First-principles data

InGaZnO₄ (amorphous, low density, 5.53 g/cm³), Zn atom (with a share of the trapped electrons; neighbours O at 2.01, 2.01 and 2.06 Å; nearest metal Ga at 2.51 Å; 1.76 Å from the defect) at an O vacancy (charge 0; the missing O was bonded to 1 In, 2 Ga and 1 Zn; nearest metals Ga at 1.7 Å, Zn at 1.8 Å, In at 2.4 Å, Ga at 2.5 Å and Ga at 3.4 Å) by LAK ΔSCF on r²SCAN geometries (remark: not checked against measurements; a learned potential made the glass) -> Zn 2p core-level binding energy shift relative to the Zn average in the defect-free film -0.18 eV